{"formula": "interstitial Zn near the amorphous-SiO₂-on-amorphous-InGaZnO₄ interface (model 2)", "case": "0.7 Å into the amorphous SiO2 from interface 1, bonded to 4 O at charge +2, bonded to 4 O at charge 0", "xc": "HISS", "remark": "one site in one model; a metastable level in HSE06; includes a wider rearrangement of the stack; not converged with the cell's size; the same calculation in HSE06 missed its lab check", "transition level above valence band of amorphous InGaZnO4 (+2/+1) [eV]": 3.50, "transition level above valence band of amorphous InGaZnO4 (+1/0) [eV]": 2.56}